Computed values

Q: What does hybrid DFT (HSE06) give for Ni1 Ru1 Si2 [Pmn2$_1$] (remark: doubtful)?
A: The calculated smallest direct gap is 0.494 eV.

Task: estimate the DFT (PBE) result for Al1 N3 Sc2 [I4/mmm].
Answer: calculated smallest direct gap 0.436 eV

Q: What does PBEsol+D3(BJ) give for a 2D form of Ga1 In1 S1 Se1 [Cm] (number of layers: 2)?
A: The calculated smallest direct gap is 1.393 eV.

Q: What does DFT (PBEsol) give for PbSnSeTe [R3m] (remark: doubtful: the gap is so narrow that the bands may be crossed or inverted)?
A: The calculated smallest direct gap is 0.117 eV.